First-principles data

r2SCAN predicts that a sheet of ScSbSeTe2 (remark: doubtful) has an electron affinity χ of 4.1 eV. MACE-MPA-0 (machine-learned potential) predicts that TaP2SbO10 in P4mm (remark: without LO-TO splitting) has a highest Γ-point phonon frequency of 1147 cm^-1.